First-principles data

According to LDA, AuNiS2 in R-3m (on the lattice of AuCrS2) has a N(E) within ~0.4 eV of E$_F$ of 0.581 states/eV per atom.

According to HSE06@PBE, Hf2 Pt1 S4 Se2 in #164 has a computed lowest direct bandgap of 2.148 eV.

At the r2SCAN+rVV10 level, magnesium oxide (MgO) in #123 shows a harmonic average of the effective mass of holes over crystal directions of 2.467 m_0.

At the PW91 level, Mn1 Nb1 O2 S2 in #6 (under an applied pressure of 8 GPa) shows a net magnetization of 0.63 μ_B/atom.